DFT results

free-standing (101) slab of tetragonal (P42/nmc) HfO2 with 6 cation layers, indexed on a 3.6 × 3.6 × 5.2 Å cell, with 2 H2O taken up on each face, doped with 1 La for Hf and 1 interstitial H per 45 Å² cell, dopants in the second cation layer at the face with the lower vacuum level before doping by r²SCAN+rVV10 (remark: this method missed its lab check; the doped film is only metastable) → segregation energy from the film's middle (negative if favorable) -0.191 eV per La